DFT results

At the rVV10 level, a 2D form of Cu2Sb2S5 [C2/m] (number of layers: 2) shows a workfunction of 5.99 eV.

According to r²SCAN+rVV10, a (010) slab of PdTa4 [Fmmm] (9.0 Å thick film) has a workfunction of 4.77 eV.

At the DFT-PBEsol level, the (100) surface of La2Rh2Au [P4/mbm] (7.4 Å film) shows a workfunction of 2.72 eV.

At the DFT-r2SCAN level, a (10-11) slab of Cr7Mo6 [R-3m] (8.2 Å thick film) shows a workfunction of 4.26 eV.

At the SOGGA level, a (100) slab of CuIr2O6 [P4_2/mnm] (8.9 Å thick film) shows a workfunction of 6.48 eV.

According to r²SCAN-L, a film, in (101) orientation, of AgTi (approximately 14 Å thick) has a workfunction of 4.06 eV.

At the DFT-PBEsol level, a (11-20) slab of MoTaN2 [P-6m2] (7.2 Å thick film) shows a workfunction of 3.93 eV.

At the DFT-PBEsol level, a (100) slab of PuSbTe [P4/nmm] (4.3 Å thick film) shows a workfunction of 4.89 eV.